First-principles data

Calculations on Ag₂MgSiTe₄ (I-42m) with r2SCAN yield an effective mass of electrons of 0.15 m_0.
Calculations on Ta₂SrBa₃Se₉ (P-3m1) with vdW-DF (remark: doubtful: the gap is so narrow that the bands may be inverted) yield an effective mass of electrons of 0.29 m_0.
Calculations on Au₂Ag₄NaRbS₄ (C2/m) with r2SCAN+D3(BJ) yield an effective mass of electrons of 0.39 m_0.
With r2SCAN+D3(BJ), we obtain for PtBaSeO₆ (P312) an effective mass of electrons of 1.13 m_0.
With PBEsol, we obtain for Cs2Mg2AsSb (P4mm) an effective mass of electrons of 0.33 m_0.
Calculations on Rb₂CsAt₃ (P-3m1) with AM05 yield an effective mass of electrons of 0.30 m_0.
Calculations on ZnHgBe₂Se₄ (Cm) with r2SCAN yield an effective mass of electrons of 0.15 m_0.
Calculations on LiRbI₂ (Immm) with PBEsol yield an effective mass of electrons of 0.32 m_0.
Calculations on TaAu₃Se₂Te₂ (Cmm2) with PBEsol yield an effective mass of electrons of 0.23 m_0.
Calculations on Zn₂CaPBr₃ (Pm) with r2SCAN yield an effective mass of electrons of 0.23 m_0.
Calculations on PtHfS₂Se₂ (C2/m) with r2SCAN+rVV10 yield an effective mass of electrons of 0.41 m_0.
With HSE06, we obtain for Al4P3N (P-43m) an effective mass of electrons of 0.27 m_0.